Calculated properties

HSE06 predicts that a Si dangling bond (backed by two O and one Si) with added S near the interface of SiO2 on Si(001) (model 2) (0.9 Å deep in a-SiO<sub>2</sub>, measured from interface 1) (remark: one site in one model; the defect moves or rebonds away from this site; the site was built around H, so may be tight; a lower structure may be missing; the passivant also bonds to other atoms; includes a wider rearrangement of the stack; not checked against measurements) has a passivation reaction energy (negative if exothermic) exchanging atoms with orthorhombic S8 (Fermi level at mid-gap of Si) of 0.00 eV and a passivation reaction energy (negative if exothermic) from H2S, releasing H2 (Fermi level at mid-gap of Si) of 0.42 eV.